Sn3W2O9 in C2 was studied in r²SCANh, where its magnetic moment equals 0.00 μB per atom.